Calculated properties

With scalar-relativistic r2SCAN, we obtain for an isolated pair of neutral Fe and Ba atoms (lowest electronic state found, spin-unrestricted) an expectation value of S² at a separation of 2.2 Å of 2.44.
With r2SCAN ΔSCF on r2SCAN+rVV10 geometries, we obtain for an Al atom (in CH4AlO; bonded to O and C, and to 2 O of the surface) of the adsorbed product of the step O-AlMe2* + H2O → O-AlMe(OH)* + CH4 (earlier: AlMe3 monomer binds at O-H and loses Me as CH4) on amorphous InGaZnO4 with 6.9 OH per nm² (coverage 0.86 per nm²) (remark: not checked against measurements; one small patch, and a learned potential made the glass; the surface is metastable, as it has a lower form; the product may have lower forms) an Al 2p3/2 binding energy shift relative to Al bonded to 3 C in gas-phase trimethylaluminum of -1.43 eV, an initial-state part of the Al 2p3/2 shift (relative to Al bonded to 3 C in gaseous AlMe3) of -0.50 eV and a final-state (screening) part of the Al 2p3/2 shift (relative to Al bonded to 3 C in gaseous AlMe3) of -0.93 eV.
Calculations on gaseous Ni(acac)2⁺ (doublet, cation of: bis(acetylacetonato)nickel) with B2GP-PLYP-D3(BJ)//ωB97X-D3(BJ) (remark: a ground state's spin is unsure) yield an electronic energy difference E(quartet) − E(doublet) of -0.14 eV.
Calculations on a Zn atom (bonded to 4 O; 3.57 Å from the defect) at interstitial H (charge +1; as a hydroxyl; nearest metals Zn at 2.3 Å, Zn at 2.5 Å, Zn at 2.5 Å, In at 2.6 Å and Ga at 2.7 Å) in amorphous 1:1:4 indium-gallium-zinc oxide with DFT-r2SCAN (remark: such values missed their lab check; a learned potential made the glass) yield a ⁶⁷Zn C_Q of 14.4 MHz and a η (EFG) of 0.81.
With LAK on r2SCAN geometries, we obtain for a Ga atom (neighbours O at 1.83, 1.85 and 1.86 Å; H at 1.63 Å; nearest metal Ga at 3.02 Å; 1.63 Å from the defect) at an O vacancy holding two H (charge +1; as two H on metals; the missing O was bonded to 1 Ga and 2 Zn; nearest metals Ga at 1.9 Å, Zn at 2.0 Å, Zn at 2.2 Å, Zn at 3.2 Å and Ga at 3.3 Å) in amorphous In-Ga-Zn oxide (In:Ga:Zn = 1:1:2) (remark: a learned potential made the glass; the structure isn't a minimum in HSE06; this form is never the stable one in HSE06) a s-orbital spin population in the atom's PAW sphere of 0.001 electrons, an on-site p spin magnetisation within the PAW radius of 0.005 electrons and a nd↑ − nd↓ in the atom's PAW sphere of 0.001 electrons.
With rev-vdW-DF2, we obtain for CHCC* → CCC* + H* on the Al-terminated θ-CuAl2(001) surface (remark: this method missed its lab check; the surface itself rearranges) an energy barrier for the surface reaction from the adsorbed initial state of 1.96 eV.
Calculations on a single gas-phase pair of neutral As and Cs atoms (lowest state found, E(AB) − E(A) − E(B)) with scalar-relativistic LDA (remark: not checked against measurements) yield an interatomic potential at 1.3 Å of 65.76 eV, an interatomic potential at 1.4 Å of 44.48 eV, an interatomic potential at 1.5 Å of 29.78 eV, an interatomic potential at 1.6 Å of 19.67 eV, an interatomic potential at 1.8 Å of 8.054 eV and an interatomic potential at 2 Å of 2.762 eV.
With binary-encounter-Bethe (BEB) theory on Hartree-Fock orbitals with an ωB97M-V threshold, we obtain for gaseous Sn(OAc)2 (name: bis(acetato)tin) (remark: not checked against measurements) a Maxwellian EII rate coefficient at kT_e = 2 eV of 2.9e-16 m³/s, a Maxwellian EII rate coefficient at kT_e = 3 eV of 2.4e-15 m³/s, a Maxwellian EII rate coefficient at kT_e = 5 eV of 1.7e-14 m³/s and a Maxwellian EII rate coefficient at kT_e = 10 eV of 9.8e-14 m³/s.
With DFT-HSE06, we obtain for substitutional Ge on the Mo site in freestanding 2H-MoSe2 monolayer (remark: the spin is unsure; may be a broken-symmetry spin state; such sites, shapes and spins missed their lab check) a total magnetic moment (spin only) in charge state +1 of 1 μ_B.
With B2GP-PLYP-D3(BJ)//ωB97X-D3(BJ), we obtain for the gas-phase ion-pair formation e⁻ + TaO(OMe)3 → TaO(OMe)2⁺ + OCH3⁻ + e⁻ (remark: not checked against measurements) a thermodynamic threshold (T = 0 K) of 10.68 eV.
With DFT-r2SCAN, we obtain for a Zn atom (bonded to 5 O; 3.62 Å from the defect) at an O vacancy (charge 0; the missing O was bonded to 4 In; nearest metals In at 1.7 Å, In at 2.3 Å, In at 2.6 Å, In at 2.7 Å and Ga at 3.4 Å) in amorphous 10:1:1 indium-gallium-zinc oxide (remark: not checked against measurements; a learned potential made the glass; it may ionize in a larger cell; with the core hole its sign may differ) a Zn 1s binding energy shift in the initial-state approximation, relative to the Zn mean in the pristine film of -0.40 eV and a Zn 1s binding energy shift in the initial-state approximation, relative to the same atom without the defect of 0.09 eV.
Calculations on CCHC* dissociation into CHC* and C* on Ru(10-11) with harmonic transition-state theory on rev-vdW-DF2 (remark: this method missed its lab check on barriers) yield a log10 k_fwd (s⁻¹) at 200 °C of 10.1, a log10 k_fwd (s⁻¹) at 300 °C of 10.6, a log10 k_fwd (s⁻¹) at 400 °C of 11.0 and a base-10 logarithm of the per-site reverse rate constant in s⁻¹ at 300 °C and unit coverages of 3.1.